compound, symmetry, system, theory, remark, result, lab value
Cs2SiF6, "Fm-3m, no. 225", -, DFT (PBE), doubtful: it includes the strain energy of another functional's geometry, ΔH_f -3.15 eV atom⁻¹, formation enthalpy -2801 kJ/mol (298 K)
Ga3AlPAs3, Pm, "neutral Ga-on-P antisite, 32-atom cell, from the pure elements", PET-OMat-S+D3(BJ) (machine-learned potential), -, E_form 2.49 eV, -
AuLiI4, "P2_1/c, no. 14", "neutral point defect Li_{Au}, 24-atom supercell", PBE+D3(BJ), -, mean outward relaxation of the nearest neighbours around the defect 0.009 Å; largest host-atom relaxation distance 1.028 Å, -
Zn6Zr3NbHf2, "Cmm2, no. 35", -, DFT (PBEsol), -, calculated VBM–CBM gap 0.00 eV, -
ordered Hf0.5Zr0.5C(11-20) surface, "R-3m, no. 166", 5.0 Å thick, DFT (PBE), -, ⟨d_NN⟩ 2.273 Å; distance between the top and bottom atomic planes of the slab 3.197 Å; minimum interatomic distance 2.241 Å, -
GaV4S8(001) surface, "F-43m, no. 216", 4.8 Å thick, DFT (r2SCAN), doubtful: it includes the strain energy of another functional's geometry, surface energy σ 0.40 J m⁻², -
ferroelectric LiTaO3, R3c, "Pd substituting for Li, 1 in 8", rSCAN, -, net μ_spin per cell 1 Bohr magnetons; largest atomic spin magnetic moment 0.779 Bohr magnetons, -
zincblende AlAs(110) surface, "F-43m, no. 216", 16.2 Å thick, DFT (PBE), -, electron affinity (EA) 4.29 eV, AlAs (F-43m): electron affinity 3.5 eV (300 K)
α-LiGaO2, R-3m, "(11-20) surface, 5.8 Å film", HSE06@PBE, -, calculated VBM–CBM gap 4.18 eV, "bulk LiGaO2 (orthorhombic, Pna21): band gap 5.6 eV"
Sr4HfZrTi2O12, Pmm2, -, PBE0, doubtful: it includes the strain energy of another functional's geometry, enthalpy of mixing ΔH_mix from the Amm2 end members Sr2HfTiO6 and Sr2ZrTiO6 0.034 meV/atom, -
GaAl2B3N3P3, "P31m, no. 157", -, MACE-MPA-0 (machine-learned potential), -, K_0 118 GPa, -
delafossite CuLaO2(11-20) surface, "R-3m, no. 166", 5.8 Å thick, hybrid DFT (HSE06), -, calculated minimum direct band gap 3.121 eV, -